{"compound": "Pt3Fe", "space_group": "P4/mmm, No. 123", "method": "HSE06", "DOS within ~0.4 eV of EF [states/eV per atom]": 0.472, "maximum spin magnetic moment on a single atom [μ_B]": 3.898, "observed": "Pt3Fe (phase not stated): ordered moment 3.3 μB (for Fe)"}
{"compound": "Ir2VNb", "space_group": "P4/mmm, No. 123", "method": "LDA", "DOS within ~0.4 eV of EF [states/eV per atom]": 1.007}
{"compound": "SrPt4Ga2", "space_group": "P42/mnm", "system": "(001) surface, 10.0 Å film", "method": "optB88-vdW", "remark": "doubtful", "DOS within ~0.2 eV of EF [states/eV per atom]": 0.368}
{"compound": "RuSc6Te2", "space_group": "P31m, No. 157", "method": "PBEsol", "DOS within ~0.4 eV of EF [states/eV per atom]": 0.963}
{"compound": "ordered Hf0.75Ti0.25Se2", "space_group": "R-3m, No. 166", "system": "2D sheet, 1 ML", "method": "vdW-DF3-opt1", "remark": "doubtful: it includes the strain energy of another functional's geometry", "ΔEf [eV atom⁻¹]": -1.22}
{"compound": "ordered Hf0.5Zr0.25Ti0.25Se2", "space_group": "P3m1, No. 156", "system": "neutral interstitial fluorine atom, 36-atom supercell", "method": "r2SCAN+D3(BJ)", "displacement d_max of the most displaced host atom [Å]": 0.524}
{"compound": "SnReMo2S8", "space_group": "Cm, No. 8", "method": "rev-vdW-DF2", "DOS within ~0.4 eV of EF [states/eV per atom]": 0.119}
{"compound": "ordered Cs0.5Rb0.5BiS2(100) surface", "space_group": "C2, No. 5", "system": "7.8-Å-thick slab", "method": "LDA", "ionisation energy [eV]": 4.28}